According to SevenNet-l3i5+D3(BJ) (machine-learned potential), SnZrHf2S8 (space group P1) (Cm order) has a volume of 21.9 Å³/atom.
At the DFT-PBEsol level, PdNiSn4 (space group P4/mmm) shows a density of states within about 0.2 eV of the Fermi level of 0.409 states/eV per atom.